Computed values

A surface O atom (bonded to 3 Ru, and to Si of the adsorbate; 0.1 Å above the adsorbate-free surface's top heavy atom) beside intact adsorbed SiBr4 on (2×2)-O/Ru(0001) (0.25 ML, hcp hollow) (coverage 0.99 per nm²) was studied in PBEsol ΔSCF on r2SCAN+rVV10 geometries (remark: its lab check passed, but had no case like this; at best metastable, as a reacted form is lower), where its O 1s core-level binding energy relative to E_F (calibrated against one experimental peak) equals 531.72 eV. Within HSE06 ΔSCF on r2SCAN+rVV10 geometries, an O atom (bonded to H and C, and to La of the surface; donating an H bond to O) of intact adsorbed hexafluoroacetylacetone (enol) on bare hexagonal La2O3(0001) (coverage 0.83 per nm²) (remark: its lab check passed, but had no case like this; a little less sure, as it converged slowly) is found to have an O 1s BE (vs. E_vac of the adsorbate-free surface, one-point calibration to experiment) of 537.39 eV. An O atom (bonded to C; accepting an H bond from O) of intact adsorbed acetylacetone (enol) on hydroxylated wurtzite ZnO(0001), with 5.6 bridging OH per nm² (coverage 0.92 per nm²) was studied in HSE06 ΔSCF on r2SCAN+rVV10 geometries (remark: the slab has an unscreened polarization field; the slab's own field lowers the top's lines by roughly 0.2 eV against the substrate's; at best metastable, as a reacted form is lower; a bond of the surface opens), where its O 1s BE (vs. E_vac of the adsorbate-free surface, one-point calibration to experiment) equals 534.56 eV and its O 1s chemical shift referenced to the substrate's own O 1s line equals 1.44 eV. Within HSE06 ΔSCF on r2SCAN+rVV10 geometries, a surface O atom (bonded to 2 Ta, and to Ti of the adsorbate; 1.8 Å below the adsorbate-free surface's top heavy atom) beside the adsorbed product of the step O-Ti(OiPr)3* + H2O → O-Ti(OH)(OiPr)2* + iPrOH (earlier: Ti(OiPr)4 binds at O-H and loses OiPr as iPrOH) on amorphous Ta2O5 surface with OH at an areal density of 4.7 nm⁻² (coverage 0.79 per nm²) (remark: its lab check passed, but had no case like this; one small patch, and a learned potential made the glass; the surface is metastable, as it has a lower form; the product may have lower forms) is found to have an O 1s BE (vs. E_vac of the adsorbate-free surface, one-point calibration to experiment) of 534.94 eV and an O 1s chemical shift referenced to the substrate's own O 1s line of -0.38 eV. Within HSE06 ΔSCF on r2SCAN+rVV10 geometries, an O atom (in CO; bonded to C) of reacted W(CO)6 (split into C5O5W (on Ge) and CO (on Ge)) on clean (100) surface of germanium with p(2×2) ordering of buckled dimers (coverage 0.78 per nm²) (remark: its lab check passed, but had no case like this; other products may be lower; less sure, as electrons probably drifted into a level that the hole pulls down) is found to have an O 1s BE (vs. E_vac of the adsorbate-free surface, one-point calibration to experiment) of 538.37 eV. Within r2SCAN ΔSCF on r2SCAN+rVV10 geometries, an O atom (bonded to C, and to Si of the surface; accepting an H bond from O) of intact adsorbed hexafluoroacetylacetone (enol) on adsorbate-free β-Si3N4(0001) (coverage 0.67 per nm²) (remark: its lab check passed, but had no case like this; the surface is metastable, as it has a lower form; at best metastable, as a reacted form is lower) is found to have an O 1s BE (vs. E_vac of the adsorbate-free surface, one-point calibration to experiment) of 538.14 eV. Within PBEsol ΔSCF on r2SCAN+rVV10 geometries, an O atom (bonded to C, and to Zr of the surface) of intact adsorbed tricarbonyl(1,3-cyclohexadiene)ruthenium on hydroxylated (-111) face of monoclinic-phase ZrO2 bearing 4.5 bridging OH groups per square nanometer (coverage 0.75 per nm²) (remark: its lab check passed, but had no case like this) is found to have an O 1s BE (vs. E_vac of the adsorbate-free surface, one-point calibration to experiment) of 538.64 eV and an O 1s chemical shift referenced to the substrate's own O 1s line of 3.81 eV. A surface O atom (bonded to Ga, and to Hf of the adsorbate; 0.6 Å below the adsorbate-free surface's top heavy atom) beside the adsorbed product of the step O-H* + O-Hf(NMe2)3* → (O)2Hf(NMe2)2* + HNMe2 (earlier: Hf(NMe2)4 binds at O-H and loses NMe2 as HNMe2) on amorphous InGaZnO4 surface with OH at an areal density of 6.9 nm⁻² (coverage 0.86 per nm²) was studied in PBEsol ΔSCF on r2SCAN+rVV10 geometries (remark: its lab check passed, but had no case like this; one small patch, and a learned potential made the glass; the surface is metastable, as it has a lower form; the product may have lower forms), where its O 1s BE (vs. E_vac of the adsorbate-free surface, one-point calibration to experiment) equals 534.44 eV and its O 1s chemical shift referenced to the substrate's own O 1s line equals -0.21 eV. Within PBEsol ΔSCF on r2SCAN+rVV10 geometries, a surface O atom (bonded to H and Si, and to Al of the adsorbate; 0.1 Å below the adsorbate-free surface's top heavy atom) beside the adsorbed product of the step O-H* + O-AlCl2* → (O)2AlCl* + HCl (earlier: AlCl3 monomer binds at O-H and loses Cl as HCl) on SiO2(101) (α-cristobalite, single SiOH: 4.9 nm⁻²) (coverage 0.61 per nm²) (remark: its lab check passed, but had no case like this; the product may have lower forms) is found to have an O 1s BE (vs. E_vac of the adsorbate-free surface, one-point calibration to experiment) of 540.41 eV and an O 1s chemical shift referenced to the substrate's own O 1s line of 2.47 eV. Within PBEsol ΔSCF on r2SCAN geometries, an O atom (bonded to 2 Si at 1.62 to 1.65 Å with an angle of 141°; 1.9 Å from the defect's centre; 3.3 Å into the amorphous SiO2 from the electrode's outer plane) at an O vacancy (1.7 Å into the amorphous SiO2 from the electrode's outer plane) in a stack of W(110)/a-SiO2/W(110) stack with 1.8 extra O atoms per nm² (remark: atoms' shifts narrowly missed their lab check; one small model of the interface; the stack has a lower, rebuilt form; the oxide's binding energies are probably too high) is found to have a Fermi-level-referenced O 1s binding energy (calibrated with one measured line) of 531.99 eV. Within PBEsol ΔSCF on r2SCAN+rVV10 geometries, an O atom (in CH3O; bonded to C, and to Ta of the surface) of reacted SiMe3(OMe) (split into C3H9Si (on N) and CH3O (on Ta)) on bare, distorted (100) surface of cubic TaN (coverage 0.65 per nm²) (remark: its lab check passed, but had no case like this; the thin slab distorts; the surface is metastable, as it has a lower form; the slab is probably too thin, so it may be 0.4 eV off; other products may be lower) is found to have an O 1s core-level binding energy relative to E_F (calibrated against one experimental peak) of 531.61 eV. An O atom (bonded to Mo, and to Zn of the surface; one of 2 alike) of intact adsorbed MoO2Cl2 on bare zinc-blende ZnS(110) (coverage 0.82 per nm²) was studied in HSE06 ΔSCF on r2SCAN+rVV10 geometries (remark: its lab check passed, but had no case like this; less sure, as electrons probably drifted into a level that the hole pulls down), where its O 1s BE (vs. E_vac of the adsorbate-free surface, one-point calibration to experiment) equals 536.87 eV. An O atom (in C5MoO5; bonded to C, and to Co of the surface; one of 2 alike) of the adsorbed product of the step Mo(CO)6 → Mo(CO)5* + CO* on clean Co(0001) (coverage 1.19 per nm²) was studied in r2SCAN ΔSCF on r2SCAN+rVV10 geometries (remark: its lab check passed, but had no case like this; the product may have lower forms), where its O 1s core-level binding energy relative to E_F (calibrated against one experimental peak) equals 530.94 eV. Within r2SCAN ΔSCF on r2SCAN+rVV10 geometries, a surface O atom (bonded to 2 Hf, and to Ru of the adsorbate; level with the adsorbate-free surface's top heavy atom) beside intact adsorbed Ru(EtCp)2 on bare monoclinic HfO2(001) (coverage 0.95 per nm²) (remark: its lab check passed, but had no case like this; the surface is metastable, as it has a lower form; partly dissociated, with a bond stretched by over 18%; a bond of the surface opens) is found to have an O 1s BE (vs. E_vac of the adsorbate-free surface, one-point calibration to experiment) of 535.67 eV, an O 1s chemical shift referenced to the substrate's own O 1s line of -0.38 eV, an initial-state part of BE(O 1s) − BE(substrate O 1s) of -0.20 eV and an O 1s core-level shift from the substrate line (final-state part only) of -0.18 eV. A surface O atom (bonded to 3 W, and to Hf of the adsorbate; 0.1 Å above the adsorbate-free surface's top heavy atom; one of 2 alike) beside the adsorbed product of the step Hf(NMe2)4 → Hf(NMe2)3* + NMe2* on W(110) slab with a p(2×1) array of O adatoms in threefold-coordinated hollows (½ monolayer) (coverage 0.88 per nm²) was studied in r2SCAN ΔSCF on r2SCAN+rVV10 geometries (remark: its lab check passed, but had no case like this; the product may have lower forms), where its O 1s core-level binding energy relative to E_F (calibrated against one experimental peak) equals 531.09 eV. A surface O atom (bonded to H and Ti, and to Ti of the adsorbate; 0.4 Å above the adsorbate-free surface's top heavy atom) beside the adsorbed product of the step O-H* + Ti(OMe)4 → O-Ti(OMe)3* + MeOH on hydroxylated (001) face of anatase-phase TiO2 bearing 4.7 terminal OH groups per square nanometer (coverage 0.78 per nm²) was studied in PBEsol ΔSCF on r2SCAN+rVV10 geometries (remark: its lab check passed, but had no case like this; the real surface's full reconstruction is left out; the product may have lower forms), where its O 1s BE (vs. E_vac of the adsorbate-free surface, one-point calibration to experiment) equals 537.63 eV and its O 1s chemical shift referenced to the substrate's own O 1s line equals 1.94 eV. Within PBEsol ΔSCF on r2SCAN geometries, an added O atom (bonded to 2 Ti at 2.01 to 2.20 Å and 2 Zr at 2.18 to 2.28 Å; 1.5 Å into the orthorhombic Hf0.5Zr0.5O2 from the electrode's outer plane that the polarization points away from) at interstitial O (1.5 Å into the orthorhombic Hf0.5Zr0.5O2 from the electrode's outer plane that the polarization points away from) in a stack of orthorhombic Hf0.5Zr0.5O2 slab between the (111) surfaces of two TiN electrodes, with a further 5.6 O atoms per square nanometre (remark: atoms' shifts narrowly missed their lab check; one small model of the interface; the oxide has a head-to-head domain wall; includes a wider rearrangement of the stack; atoms move off their sites; the oxide's binding energies are probably too high) is found to have a Fermi-level-referenced O 1s binding energy (calibrated with one measured line) of 530.61 eV. An O atom (bonded to 4 Hf at 2.09 to 2.69 Å; 2.5 Å from the defect's centre; 4.3 Å into the monoclinic HfO2(010) from the electrode's outer plane) at interstitial F (1.9 Å into the monoclinic HfO2(010) from the electrode's outer plane) in a stack of monoclinic HfO2(010) with platinum(111) top and bottom electrodes was studied in PBEsol ΔSCF on r2SCAN geometries (remark: atoms' shifts narrowly missed their lab check; one small model of the interface; the oxide's binding energies are probably too high), where its Fermi-level-referenced O 1s binding energy (calibrated with one measured line) equals 530.33 eV. An O atom (bonded to 2 Ta at 1.90 to 2.05 Å with an angle of 130°; 1.8 Å from the defect's centre; 3.2 Å into the amorphous Ta2O5 from the electrode's outer plane) at an O vacancy (1.9 Å into the amorphous Ta2O5 from the electrode's outer plane) in a stack of amorphous Ta2O5 sandwiched between TiN(001) electrodes with 5.2 additional O atoms/nm² was studied in r2SCAN ΔSCF (remark: atoms' shifts narrowly missed their lab check; one small model of the interface; a lower structure may be missing; the oxide's binding energies are probably too high), where its Fermi-level-referenced O 1s binding energy (calibrated with one measured line) equals 530.16 eV. Within r2SCAN ΔSCF on r2SCAN+rVV10 geometries, an O atom (in C4O4W; bonded to C) of the adsorbed product of the step W(CO)5* → W(CO)4* + CO* (earlier: W(CO)6 dissociates at its bond to CO) on clean Ta(110) (coverage 0.81 per nm²) (remark: its lab check passed, but had no case like this; the product may have lower forms; a charge-transfer final state, so the main line may lie higher) is found to have an O 1s core-level binding energy relative to E_F (calibrated against one experimental peak) of 532.03 eV. Within HSE06 ΔSCF on r2SCAN+rVV10 geometries, an O atom (bonded to C, and to Mg of the surface; one of 2 alike) of intact adsorbed CoCp(CO)2 on clean (100)-oriented MgO surface (coverage 0.71 per nm²) (remark: its lab check passed, but had no case like this; less sure, as electrons probably drifted into a level that the hole pulls down) is found to have an O 1s BE (vs. E_vac of the adsorbate-free surface, one-point calibration to experiment) of 538.76 eV and an O 1s chemical shift referenced to the substrate's own O 1s line of 5.06 eV. Within HSE06 ΔSCF on r2SCAN+rVV10 geometries, an O atom (bonded to C, and to Si of the surface) of intact adsorbed acetic acid on clean 4H-SiC (11-20) (coverage 0.93 per nm²) (remark: at best metastable, as a reacted form is lower) is found to have an O 1s BE (vs. E_vac of the adsorbate-free surface, one-point calibration to experiment) of 536.74 eV. A surface O atom (bonded to 3 Cu, and to Si of the adsorbate; 0.1 Å above the adsorbate-free surface's top heavy atom) beside reacted SiH2I2 (split into H2ISi (on Cu and O) and I (on Cu)) on clean (111)-oriented Cu2O surface (coverage 0.81 per nm²) was studied in r2SCAN ΔSCF on r2SCAN+rVV10 geometries (remark: its lab check passed, but had no case like this; another termination may be more stable; the surface is metastable, as it has a lower form; includes a rearrangement of the slab; other products may be lower), where its O 1s BE (vs. E_vac of the adsorbate-free surface, one-point calibration to experiment) equals 537.12 eV, its O 1s chemical shift referenced to the substrate's own O 1s line equals 1.39 eV, its initial-state part of BE(O 1s) − BE(substrate O 1s) equals 0.67 eV and its O 1s core-level shift from the substrate line (final-state part only) equals 0.72 eV. An O atom (bonded to S, and to Si of the surface; one of 2 alike) of intact adsorbed SO2 on clean (010)-oriented NiSi surface (Pnma convention, b shorter than a and c) (coverage 0.89 per nm²) was studied in r2SCAN ΔSCF on r2SCAN+rVV10 geometries (remark: its lab check passed, but had no case like this; the thin slab distorts; the surface is metastable, as it has a lower form), where its O 1s core-level binding energy relative to E_F (calibrated against one experimental peak) equals 531.63 eV. Within HSE06 ΔSCF on r2SCAN+rVV10 geometries, a surface O atom (bonded to 2 Sn; accepting an H bond from N, accepting an H bond from O; 0.7 Å below the adsorbate-free surface's top heavy atom) beside the adsorbed product of the step (O)2Sn(NMe2)2* + H2O → (O)2Sn(NMe2)(OH)* + HNMe2 (earlier: Sn(NMe2)4 binds at O-H and loses NMe2 as HNMe2, then the grafted group loses NMe2 as HNMe2 to another O-H) on SnO2(110) (rutile), hydroxylated, with 4.7 terminal OH/nm² and 4.7 bridging OH/nm² (coverage 0.78 per nm²) (remark: its lab check passed, but had no case like this; one NMe2 had taken a further hydrogen beforehand, which the equation doesn't show; the product may have lower forms) is found to have an O 1s BE (vs. E_vac of the adsorbate-free surface, one-point calibration to experiment) of 535.49 eV and an O 1s chemical shift referenced to the substrate's own O 1s line of -0.55 eV.